Calculated properties

compound	system	theory	remark	result
reaction Ru(dmbd)(CO)3* → Ru(CO)3* + dmbd* on Ru(0001) precovered with 7.5 H per nm²	1.59 nm² cell, dmbd: 2,3-dimethylbutadiene	r2SCAN+rVV10//rev-vdW-DF2	the same calculation in rev-vdW-DF2 missed its lab check on clean surfaces' barriers; DFT didn't follow the whole path	energy of the transition state relative to the gas-phase reactant -2.68 eV
reaction Mo(CH2CHCH2)Cp(CO)2* → Mo(CH2CHCH)Cp(CO)2* + H* on Mo(110) precovered with 4.6 H per nm²	cell cross-section 1.75 nm^2	rev-vdW-DF2	this method missed its lab check on clean surfaces' barriers	energy of the transition state relative to the gas-phase reactant -4.55 eV; energy of the transition state less that on the clean surface, both relative to the gas -0.17 eV